## amorphous InGaZnO$_{4}$ cooled from the melt at 3 K/ps, O atom (bonded to 2 In, 1 Ga and 1 Zn; to 2 In and 1 Ga without the defect; 2.63 Å from the defect) at an O vacancy holding two H (charge 0; as two H on metals; the missing O was bonded to 2 In and 2 Zn; nearest metals In at 2.0 Å, Zn at 2.0 Å, Zn at 2.2 Å, In at 2.7 Å and Ga at 3.3 Å)
DFT-r2SCAN results
remark: not checked against measurements; a learned potential made the glass; with the core hole its sign may differ
initial-state O 1s binding-energy shift (relative to its element's mean in the defect-free film): 0.02 eV
initial-state O 1s binding-energy shift (relative to the same atom without the defect): -0.05 eV

## La-doped tetragonal (P42/nmc) ZrO$_{2}$ with La on 6.25% of cation sites and compensating vacancies on 1.56% of O sites, epitaxial constraint: polar phase (111), biaxial strain +3%, orientation of lowest energy for this phase, 1 SQS, Zr$_{30}$La$_{2}$O$_{63}$
DFT-PBEsol results
remark: the same calculation in r2SCAN+rVV10 missed its lab check; the tetragonal cell is distorted, and is tetragonal only on average
energy relative to the monoclinic film: 17.5 meV per formula unit

## the reaction Ir(CH2CHCH2)(CO)3* + H* → Ir(CO)3* + CH3CHCH2* on Ir(100)
harmonic transition-state theory on optB88-vdW//rev-vdW-DF2 results
remark: the same calculation in rev-vdW-DF2 missed its lab check on barriers; only an estimate, as no saddle converged
log10 of the forward rate constant in s⁻¹ (200 °C, per site at unit coverages): 4.3
log10 of the forward rate constant in s⁻¹ (300 °C, per site at unit coverages): 5.8
log10 of the forward rate constant in s⁻¹ (400 °C, per site at unit coverages): 6.8
log10 of the backward rate constant in s⁻¹ (300 °C, per site at unit coverages): 5.4

## PtAl2 (Fm-3m), W migration by the vacancy mechanism, on Al's site, paired with a vacancy of Al, rich limits set by the pure elements or spontaneous vacancies, ignoring other compounds
optB86b-vdW on r2SCAN geometries results
remark: the same calculation in r2SCAN missed its lab check; diffusion in real samples may be far faster
activation energy of diffusion with equilibrium vacancies (Pt-rich): 2.55 eV
activation energy of diffusion with equilibrium vacancies (Al-rich): 3.87 eV

## bare bixbyite In2O3(111), Si atom (bonded to N and 3 C) of intact adsorbed SiMe3(NMe2), coverage 0.56 per nm²
PBEsol ΔSCF on r2SCAN+rVV10 geometries results
remark: not checked against measurements
core-level Si 2p3/2 binding-energy shift (relative to Si bonded to N and 3 C in gaseous SiMe3(NMe2)): 0.38 eV

## the reaction Ti(N(CH3)2)Cp(NH)* + H* → TiCp(NH)* + HN(CH3)2* on N/Ti-terminated TiN(100)
harmonic transition-state theory on optB88-vdW//rev-vdW-DF2 results
remark: the same calculation in rev-vdW-DF2 missed its lab check on barriers; the saddle is only one stage's, and another may be higher; DFT didn't follow the whole path
log10 of the forward rate constant in s⁻¹ (200 °C, per site at unit coverages): -4.3
log10 of the forward rate constant in s⁻¹ (300 °C, per site at unit coverages): -1.3
log10 of the forward rate constant in s⁻¹ (400 °C, per site at unit coverages): 0.9
log10 of the backward rate constant in s⁻¹ (300 °C, per site at unit coverages): 5.2

## beta-Ga$_{2}$O$_{3}$ (C2/m), substitutional aluminum on the gallium site adjacent to substitutional calcium on the gallium site, charge +1, spin 1, on the Ga site with 6 O at a mean 2.00 Å and the Ga site with 6 O at a mean 2.00 Å, about C1 symmetry, nucleus: Ga with 6 O at 1.93 to 2.07 Å, 2.07 Å from the atom with the most spin
DD-PBE0 on HSE06 geometries results
remark: the isotropic part lacks core polarization
isotropic ⁶⁹Ga hyperfine coupling a: -21.5 MHz
axial ⁶⁹Ga hyperfine coupling b (A∥ = a + 2b): -0.29 MHz

## gaseous MoH2Cl, name: chlorodihydridomolybdenum
G0W0@ωB97X-D3(BJ)//ωB97X-D3(BJ) results
remark: not checked against measurements
binding energy of occupied level 1 (counted from the highest, with levels of like energy grouped): 9.1 eV
binding energy of occupied level 2 (counted from the highest, with levels of like energy grouped): 9.4 eV
binding energy of occupied level 3 (counted from the highest, with levels of like energy grouped): 11.3 eV
binding energy of occupied level 4 (counted from the highest, with levels of like energy grouped): 11.6 eV
binding energy of occupied level 5 (counted from the highest, with levels of like energy grouped): 11.7 eV
binding energy of occupied level 6 (counted from the highest, with levels of like energy grouped): 11.9 eV

## amorphous In$_{3}$GaZn$_{2}$O$_{8}$ with an amorphous HfO$_{2}$ overlayer, Zn atom (bonded to 4 O at 1.90 to 2.12 Å; 4.0 Å from the defect's centre; 2.1 Å into the amorphous In3GaZn2O8 from the interface) at an O vacancy with added 2 H (charge +4; 0.7 Å into the amorphous HfO2 from the interface) in a stack
DFT-HSE06 results
remark: one small model of the interface; includes a wider rearrangement of the stack; the passivant doesn't stay bonded at the defect
intrinsic-atomic-orbital (IAO) charge of Zn (ground state): 1.52 e

## fluorinated (10-10)-oriented wurtzite ZnO, fluorine areal density 11.9×10¹⁴ cm⁻², ligand transfer F* + B(NMe2)3 → NMe2* + BF(NMe2)2, which hands NMe2 to a top Zn atom (originally bonded to 4 F and 1 O), lateral cell area of 1.34 nm²
transition-state theory on r2SCAN+rVV10 results
remark: this method missed its lab check on barriers; a structure isn't fully relaxed; its electronic state is in doubt; other bonds change too; the path was followed in a higher electronic state; the products lie above the transition state; the surface is metastable, as it has a lower form
log10 of the rate constant of crossing the barrier in s⁻¹ (from the adsorbed state, 150 °C): 1.1
log10 of the rate constant of crossing the barrier in s⁻¹ (from the adsorbed state, 250 °C): 3.2
log10 of the rate constant of crossing the barrier in s⁻¹ (from the adsorbed state, 350 °C): 4.6

## the transition state of the gas-phase silylation Sc(N(CH3)2)3 + Si2H6 → Sc(N(CH3)2)2(SiH3) + SiH3N(CH3)2, singlet path, step 2 of 2
ωB97X-D3(BJ) results
magnitude of the imaginary frequency: 198 cm-1
Sc-Si distance (additional bond between the two reactants): 3.04 Å
Sc-Si Mayer bond order (additional bond between the two reactants): 0.16
Sc-H distance (additional bond between the two reactants): 2.26 Å
Sc-H Mayer bond order (additional bond between the two reactants): 0.19
total Hirshfeld charge on the first reactant's atoms: 0.11 e

## restructured C54 TiSi$_{2}$(001) with 3.8 O nm⁻² adsorbed on the initially bare surface, removal of one surface atom as Ti(g), lateral cell area of 1.57 nm²
rev-vdW-DF2//r2SCAN+rVV10 results
remark: not checked against measurements; a rebuilt layer, which a real surface needn't reach; an upper bound
removal energy (at the easiest site found, with any ligands taken from the surface): 7.55 eV

## 4H-SiC (space group P6₃mc) with 1.56% of the C atoms replaced by Mg (7.6×10²⁰ cm⁻³), neutral charge state, periodic dopant images, hexagonal site coordinated by 4 Si, cell held at the pristine r2SCAN lattice, point symmetry m (Cs), SOC neglected
HSE06 on r2SCAN geometries results
remark: not checked against measurements; another form is close in energy, and other methods may prefer it
calculated mean energy of the second-lowest minority-spin impurity band in the gap (above the valence band edge): 2.78 eV
calculated bottom of the second-lowest minority-spin impurity band in the gap (above the valence band edge): 2.71 eV
calculated top of the second-lowest minority-spin impurity band in the gap (above the valence band edge): 2.81 eV
filling of the second-lowest minority-spin impurity band in the gap: 0.0 %
share on Mg of the second-lowest minority-spin impurity band in the gap: 7 %
share on Mg's neighbors of the second-lowest minority-spin impurity band in the gap: 41 %

## SiH$_{2}$Cl$_{2}$* → SiHCl$_{2}$* + H* on Co/Si-terminated CoSi(100) with 2.6 acac per nm², 1.56 nm² cell, acac: acetylacetonate
harmonic transition-state theory on r2SCAN+rVV10//rev-vdW-DF2 results
remark: the same calculation in rev-vdW-DF2 missed its lab check on clean surfaces' barriers; the slab's lower magnetic state isn't used
log10 of the backward rate constant in s⁻¹ (300 °C, per site at unit coverages): 5.4

## bare InP(110), band of the rock of CH3 bonded to Si (mixed with the antisymmetric Si-C stretch of CH3 bonded to Si; the 4th highest in wavenumber of 4 such; 2 modes per cell) at the reacting site after the step SiMe3(NMe2) → SiMe3* + NMe2*, 1.5 nm² cell
r2SCAN+rVV10 results
remark: the product may have lower forms
harmonic wavenumber of the band's lowest mode: 683 cm-1
harmonic wavenumber of the band's highest mode: 709 cm-1

## O vacancy near the monoclinic-ZrO$_{2}$(001)/amorphous-SiO$_{2}$ interface, 6.2 Å deep in the a-SiO$_{2}$ layer measured from interface 2, bonded to 2 Si
DFT-r2SCAN results
remark: one site in one model; shallow levels aren't counted; includes a wider rearrangement of the stack
stable charge with the Fermi level at the VBM of monoclinic ZrO2: 2 e
stable charge with the Fermi level at the CBM of monoclinic ZrO2: 0.00 e

## Si-terminated tetragonal WSi$_{2}$(112) with 4.0 N(CH$_{3}$)$_{2}$ per nm² preadsorbed plus adsorbed atomic Cl, simulation cell of 1.24 nm² in the surface plane
rev-vdW-DF2 results
remark: this method missed its lab check on clean surfaces
adsorption energy (negative if bound): -3.72 eV
change in adsorption energy from the clean surface (positive if weaker): 0.10 eV

## InAl3As4 (P-43m), interstitial Ta, an ordered alloy
G0W0 from r2SCAN + r2SCAN relaxation energies results
remark: a lower state may be missing; spin-orbit coupling matters here, and is left out; less sure for a partly filled d or f shell; not converged with the cell's size; not checked against measurements
transition level above valence band (0/-1): 2.15 eV

## amorphous 3:2:1 indium-gallium-zinc oxide, Ga atom (with a share of the trapped electrons; neighbours O at 1.86, 1.88 and 1.95 Å; nearest metal Ga at 2.60 Å; 1.54 Å from the defect) at an O vacancy (charge 0; the missing O was bonded to 1 In and 2 Ga; nearest metals Ga at 1.5 Å, Ga at 1.7 Å, In at 2.7 Å, Ga at 3.3 Å and Zn at 3.6 Å)
DFT-r2SCAN results
remark: such values missed their lab check; a learned potential made the glass; the sign means little, as η is near 1
quadrupole coupling C_Q of ⁷¹Ga: 19.0 MHz
field-gradient asymmetry η: 0.86

## o-HfO$_{2}$ (Pca2$_{1}$), substitutional aluminum on the hafnium site, net magnetization 2 μB (q = +1), 1 μB (q = 0)
HISS results
remark: the same atoms are lower as another defect; such barriers missed their lab check, and real ones can be far lower
classical capture barrier from the configuration-coordinate curves (hole capture at charge 0): 0.03 eV
Marcus capture barrier (hole capture at charge 0): 0.03 eV

## clean W(110) surface, band of the umbrella of CH3 bonded to N (mixed with the antisymmetric deformation of CH3 bonded to Si and W; 2 modes per cell) at the reacting site after the step SiMe3(NMe2) → SiMe3* + NMe2*, lateral cell size 1.1 nm²
r2SCAN+rVV10 results
remark: such values missed their lab check in r2SCAN+rVV10; the product may have lower forms
harmonic wavenumber (intensity-weighted mean): 1442 cm-1
harmonic wavenumber with D in place of H: 1094 cm-1

## SiC (P63mc), C on Si's site at the Si core of the basal 90° Shockley partial, 4H polytype, Burgers vector 1/3⟨1-100⟩, line along ⟨11-20⟩, glide plane (0001), core structure: glide set, with the double-period reconstruction, one defect per 12.3 Å of line
DFT-r2SCAN results
remark: not checked against measurements
transition level above the bulk valence band (+2/0, at the core): 0.59 eV

## IrAl (Pm-3m), V_Ir–I complex, I coordinated by 8 Al and 6 Ir, vacancy formation energy included, I from HI releasing H$_{2}$, removed Ir referenced to elemental Ir
r2SCAN+rVV10 on rescaled r2SCAN geometries results
remark: not checked against measurements; the real crystal is probably full of vacancies, unlike this ideal one
solution energy (without zero-point energy): 8.52 eV
solution energy (with zero-point energy from r2SCAN): 8.54 eV

## ZnF$_{2}$ (110) surface, reaction Zn(THF)* + 2 F* → Zn vacancy + ZnF2(THF)(g) at a top Zn atom (originally bonded to 5 F), lateral cell area of 1.65 nm²
HSE06-D3(BJ)//r2SCAN+rVV10 results
remark: not checked against measurements
desorption energy of the etch product: 4.13 eV

## the gas-phase oxidative addition PtCl2(CO)2 + GeH4 → PtH(GeH3)Cl2(CO)2
PBE0-D3(BJ)//ωB97X-D3(BJ) results
remark: the same calculation in ωB97M-V missed its lab check on transition metals' reaction enthalpies
reaction enthalpy at 298 K: 28.6 kJ/mol

## Ge:Cd (Fd-3m, 3.12 at.% substitutional, N_Cd = 1.4×10²¹ cm⁻³), periodically repeated neutral dopants, lattice constants fixed at the undoped r2SCAN values, no SOC, L-point conduction band edge
TASK on r2SCAN geometries results
remark: not checked against measurements
shift on doping of the lowest level into which the valence band edge splits: -0.920 eV
spectral weight of the lowest level into which the valence band edge splits: 18 %
shift on doping of the second-lowest level into which the valence band edge splits: 0.469 eV
spectral weight of the second-lowest level into which the valence band edge splits: 79 %

## clean GaAs (110) facet, reaction NH3(g) → NH2* + H* (dissociative adsorption; NH2 goes to the Ga atom and H to the As atom) at two bonded surface atoms (bare Ga and bare As), 1.35 nm² slab cell
r2SCAN+rVV10 results
zero-point correction to the activation barrier (from the adsorbed state): -0.21 eV
zero-point correction to the transition-state energy (relative to the separated reactants): -0.08 eV
zero-point correction to the adsorption energy before reaction: 0.12 eV
zero-point correction to the reaction energy (from the separated reactants to the product): -0.04 eV

## oxygen vacancy near the interface between Al$_{2}$O$_{3}$ and As-terminated GaAs(001), 1.8 Å inside the amorphous Al$_{2}$O$_{3}$ layer from interface 1, the top As-terminated (001) GaAs face
TASK results
remark: one site in one model; the glass itself may hold the carrier; the same calculation in HSE06 missed its lab check
transition level above valence band of GaAs (0/-2): 1.44 eV

## Zr–N bond cleavage in ZrF$_{3}$-NH$_{2}$ (a cluster model of the oxidized zirconium nitride surface) by F⁻ in aqueous solution, 3 additional explicit water molecules, 1 M etchant, pathway in which the metal first binds the incoming group
PBE0-D3(BJ)/SMD//B3LYP-D4 results
remark: this method missed its lab check; the metal has fewer neighbors than in many solids, so may react far more easily than its film; the metal may hold too few waters; ωB97M-V's barriers on metals are below measured ones
Gibbs energy barrier at 25 °C (largest rise from the reactants or any minimum reached first): 51.3 kJ/mol
log10 of the Eyring rate per bond in s⁻¹ (25 °C, 1 mol/L of etchant): 3.8

## aqueous cleavage of the Si-O bond of Si(OH)3-OB(OH)3⁻ (a cluster model of borosilicate glass) by HF with HCl, associative mechanism, 3 additional explicit waters, preformed etchant complex at 1 mol/L
PBE0-D3(BJ)/SMD//B3LYP-D4 results
remark: this method missed its lab check
Gibbs energy barrier at 25 °C (largest rise from the reactants or any minimum reached first): 50.8 kJ/mol
log10 of the Eyring rate per bond in s⁻¹ (25 °C, 1 mol/L of preassociated etchant): 3.9

## CH$_{2}$OH(ads) → HCHO(ads) + H(ads) on Al-terminated NiAl(100)
rev-vdW-DF2 results
remark: not checked against measurements
reaction energy (each species adsorbed separately): -0.94 eV

## GaN (P6$_{3}$mc), Ni substituting for Ga at an a-type threading edge dislocation (TED), Burgers vector 1/3⟨11-20⟩, line along [0001], glide plane (1-100), core structure: 8 ring, one defect per 10.4 Å of line
dielectric-dependent r2SCAN hybrid on r2SCAN geometries results
remark: the same calculation in r2SCAN missed its lab check in Si; the clean core has a lower form, which was corrected for
binding energy to the dislocation (positive if they attract, Fermi level at mid-gap, charge -1 at the core and 0 in the bulk): 0.98 eV